First-principles data

DFT (PBEsol) predicts that Mn diffusion along the coincidence interface of Cu(111) with Al-terminated wurtzite AlN(0001) (matched at 13:9 surface cells, rotated by 13.9°, AlN strained by -2.2% and -2.2%) (remark: the same calculation in r2SCAN missed its lab check; an idealized interface) has a migration barrier of the pair of substitutional Mn and a vacancy on Cu sites (along [-101]) of 0.85 eV and a migration barrier of the pair of substitutional Mn and a vacancy on Cu sites (along [1-21]) of 0.85 eV.